Formula & Symmetry & Functional & Result \\
\hline
PbSb2O6-type strontium metaantimonate & P-31m, trigonal & HSE06@PBE & calculated E$_g$ (direct) 4.663 eV \\
Ga$_4$P$_3$As & Cm, monoclinic & LDA & mean atomic volume 20.3 Å³ per atom \\